| formula | symmetry | case | theory | DOS near E_F (about ±0.2 eV) [states/eV per atom] |
|---|---|---|---|---|
| SnGe2C | #160 | (0001) in-plane biaxial strain of +2%, no out-of-plane cell relaxation | v2-sregTM | 0.059 |